Computed values

formula & case & method & remark & result \\
\hline
amorphous In-Zn-O with In:Zn = 1:3 & 18 In atoms, quenched sample no. 7, free of defects & r²SCAN & such values missed their lab check, which had only other elements; a learned potential made the glass & mean absolute ¹¹⁵In NQCC (C_Q) over all In nuclei 183 MHz; mean indium-115 quadrupolar coupling magnitude C_Q for the 10 atoms with 5 oxygen nearest neighbours 186 MHz; mean indium-115 quadrupolar coupling magnitude C_Q for the 7 atoms with 6 oxygen nearest neighbours 179 MHz \\
amorphous In-Ga-O with In:Ga = 2:1 & 48 In atoms, quenched sample no. 8, free of defects & HSE06 on r²SCAN geometries & such values missed their lab check, which had only other elements; a learned potential made the glass & mean absolute ¹¹⁵In NQCC (C_Q) over all In nuclei 228 MHz; mean indium-115 quadrupolar coupling magnitude C_Q for the 14 atoms with 5 oxygen nearest neighbours 232 MHz; mean indium-115 quadrupolar coupling magnitude C_Q for the 30 atoms with 6 oxygen nearest neighbours 226 MHz; mean indium-115 quadrupolar coupling magnitude C_Q for the 4 atoms with 7 oxygen nearest neighbours 229 MHz \\